{"formula": "Ag6Al5", "sg": "Cm", "case": "neutral Ag vacancy (site 1 of 6), 33-atom cell, Al-rich", "xc": "HSE06", "remark": "doubtful: it includes the strain energy of another functional's geometry", "E_form [eV]": 0.50}
{"formula": "B2 RhGa", "sg": "Pm-3m", "case": "(110) surface, 8.5 Å film", "xc": "WC", "remark": "doubtful: it includes the strain energy of another functional's geometry", "specific surface energy [J m-2]": 1.51}
{"formula": "Al₅Co₆Ti", "sg": "Cmmm, No. 65", "case": "neutral Al-on-Co antisite defect (next to 7 Al and 1 Ti), 36-atom simulation cell", "xc": "vdW-DF2", "density of states within about 0.4 eV of the Fermi energy [states/eV per atom]": 0.532, "DOS spin polarization near E_F [%]": 17.88, "total magnetization of the cell [μB]": 3.674, "maximum site-projected spin moment [μB]": 0.360}
{"formula": "(100)-oriented CuAgLa surface", "sg": "C2/m, No. 12", "case": "8.1 Å thick film", "xc": "HSEsol", "calculated E_g [eV]": 0.00}